Calculated properties

Formula & System & Method & Remark & Energy change relative to the clean slab per surface charge pair added, with HF uptake and H$_2$O release (negative if favourable) [eV] \\
\hline
a free-standing (001) film of 3 cation layers cut from polar orthorhombic (Pca21) ZrO2 & polar axis c, with 1 × (F⁻ added on the positive face and O replaced by F on the negative face) per 27 Å² cell & PBEsol on r2SCAN+rVV10 geometries & not checked against measurements; rough, as the bare film leaves this phase & -1.363 \\